First-principles data

[DFT-r2SCAN] SrMg2Pt2 in I4/mmm, elements: metals: lowest antisite pair formation energy = 1.94 eV
[r²SCAN+rVV10] CsCdAs in P4/nmm, elements: metals: lowest antisite pair formation energy = 3.54 eV
[r²SCAN+rVV10] Sb2TeSe2 in R3m: lowest antisite pair formation energy = 0.97 eV
[DFT-r2SCAN] half-Heusler NbCoSb: lowest antisite pair formation energy = 0.21 eV
[DFT (LDA)] Sc6Cu16Si7 in Fm-3m, elements: metals: lowest antisite pair formation energy = 0.91 eV
[r²SCAN+U] Na2Ni2Mo3O12 in Pna21, elements: metals: lowest antisite pair formation energy = 0.12 eV
[DFT-r2SCAN] Mg2SnO4 in P4122, elements: metals: lowest antisite pair formation energy = 1.02 eV
[DFT-r2SCAN] Tb3Al2 in P42/mnm: lowest antisite pair formation energy = 1.52 eV
[DFT-r2SCAN] Ba3InN3 in P63/m, elements: metals: lowest antisite pair formation energy = 2.77 eV
[DFT-HSE06] PbCu2SiS4 in P3121, elements: metals: lowest antisite pair formation energy = 1.36 eV
[r²SCAN+rVV10] WTeSe in P-6m2, elements: metals: lowest antisite pair formation energy = 6.60 eV
[DFT-r2SCAN] Hf3AsN3 in C2/m, elements: metals (remark: another defect is cheaper): lowest antisite pair formation energy = 8.93 eV
[DFT-r2SCAN] Mn2Au2OS3 in P3m1, elements: metals: lowest antisite pair formation energy = 1.87 eV
[DFT-r2SCAN] PaPt in Cmcm, elements: metals: lowest antisite pair formation energy = 2.76 eV
[r²SCAN+rVV10] Cs2InRhTe2Se2 in P-3m1: lowest antisite pair formation energy = 2.78 eV
[r²SCAN+rVV10] KBeAs in P63/mmc, elements: metals: lowest antisite pair formation energy = 3.88 eV
[DFT-r2SCAN] La2CdAs2P2 in P21, elements: metals: lowest antisite pair formation energy = 2.32 eV
[DFT-r2SCAN] K2Zn2ZrS5 in C2/m, elements: metals: lowest antisite pair formation energy = 1.17 eV
[DFT-r2SCAN] Cu2TiAl in Fm-3m, elements: metals: lowest antisite pair formation energy = 1.20 eV
[DFT-r2SCAN] YGeTe3 in P-31c: lowest antisite pair formation energy = 2.02 eV
[DFT-r2SCAN] AuAlO2 in R-3m, elements: metals: lowest antisite pair formation energy = 6.74 eV
[DFT-r2SCAN] FeAlN in P4/nmm, elements: metals: lowest antisite pair formation energy = 0.67 eV
[DFT-r2SCAN] GaPaSe4 in P4/nbm, elements: metals: lowest antisite pair formation energy = 2.58 eV
[DFT-r2SCAN] Nb2SiC in P63/mmc, elements: metals: lowest antisite pair formation energy = 4.66 eV